## Al2N3Pr (Cmc21)
r2SCAN meta-GGA results
volume: 13.1 Å³/atom

## La12BiMg3Al5Se27 (P1), neutral Se vacancy, Se-rich
r2SCAN meta-GGA results
formation energy: 3.46 eV

## AsCu3MoSe3 (Cm)
r2SCAN meta-GGA results
formation energy: -0.26 eV/atom

## double perovskite Ca3O6W, (110) surface plane
r2SCAN meta-GGA results
surface energy: 1.19 J/m2

## Ba4Tb8Rh12Ir11 (P2/m)
r2SCAN meta-GGA results
bulk modulus: 132 GPa

## B8In3Ir15Sn4 (P-62m)
r2SCAN meta-GGA results
calculated band gap: 0.00 eV

## Al4C4Hf (P-6m2)
r2SCAN meta-GGA results
formation energy: -0.32 eV/atom

## ordered Hf2IrPdSnSb0.5As0.5 (C2), (11-1) surface plane
r2SCAN meta-GGA results
remark: may be polar
surface energy: 1.81 J/m2